Simulation summary

HSE06 + spin-orbit coupling predicts that free carriers (electrons) in AgAlSnS4 (Imma, orthorhombic) has a Seebeck coefficient (1e+18 cm⁻³ doping, 300 K) of -306 μV K⁻¹, a Seebeck coefficient (1e+19 cm⁻³ doping, 300 K) of -132 μV K⁻¹ and a Seebeck coefficient (1e+20 cm⁻³ doping, 300 K) of -36 μV K⁻¹.
HSE06 + spin-orbit coupling gives holes in AgInSeS (I212121) a Seebeck coefficient (1e+18 cm⁻³ doping, 300 K) of 471 μV K⁻¹, a Seebeck coefficient (1e+19 cm⁻³ doping, 300 K) of 283 μV K⁻¹, a Seebeck coefficient (1e+20 cm⁻³ doping, 300 K) of 142 μV K⁻¹ and a Seebeck coefficient (1e+21 cm⁻³ doping, 300 K) of 60 μV K⁻¹.